Computed values

crystal, space group, case, functional, remark, result
HfTi3Cu2, P4mm, "(110) facet, 6.3 Å thick film", vdW-DF3-opt1, -, density of states within about 0.2 eV of the Fermi level 1.596 states/eV per atom
SrAgSi, I-4m2, "neutral nitrogen interstitial, 30-atom supercell, elemental reference states", PET-OMAD-S (machine-learned potential), -, defect formation energy -1.14 eV
SrIn5, P6/mmm, "(11-20) facet, 10.3 Å thick film", BLYP, doubtful: it includes the strain energy of another functional's geometry, surface energy 0.27 J/m²
Al4PSb3, R3m, "neutral antimony vacancy (site 1 of 3), 32-atom supercell, elemental reference states", DFT (LDA), doubtful: it includes the strain energy of another functional's geometry, defect formation energy 3.37 eV